First-principles data

SnSi₂O₆ [C222], pressure: 4 GPa by PW91 -> computed energy band gap 3.38 eV
Sc3AlN4 [P4/mmm] by GGA-PBE -> average volume per atom 10.9 Å³/atom